Computed values

At the rev-vdW-DF2//r²SCAN+rVV10 level, the reaction AlCl3(g) → AlCl2* + Cl* (dissociative adsorption) at the two atoms of one dimer (bare Si and bare Si) on otherwise saturated H/Si(001)-(2×1) surface (2.36 nm² supercell) (remark: r2SCAN+rVV10 missed its lab check on barriers; the saddle may be that of another motion) shows an E(TS) − E(adsorbed reactants) of 0.16 eV, an E(TS) − E(separated reactants) of -2.02 eV and an activation barrier for the reverse reaction of 0.02 eV. According to ωB97M-V//r²SCAN+rVV10, the reaction Zn-O-H* + HfCl4 → Zn-O-HfCl3* + HCl (next cycle's ligand exchange; following O-H* + ZnMe2 → O-ZnMe* + CH4 and then O-ZnMe* + H2O → O-Zn(OH)* + CH4; the grafted Zn is bonded to one O and one OH of the surface) on α-cristobalite SiO2(101) with 4.9 single Si-OH groups per nm² (1.63 nm² surface cell) (remark: r2SCAN+rVV10 missed its lab check on barriers) has a surface reaction barrier from the adsorbed reactant, E_act of 1.52 eV, an apparent barrier referenced to separated reactants of -0.52 eV, a barrier for the back reaction of the adsorbed products of 0.15 eV and a ΔE‡_overall, largest rise from any state to a subsequent one, desorption step included of 1.62 eV.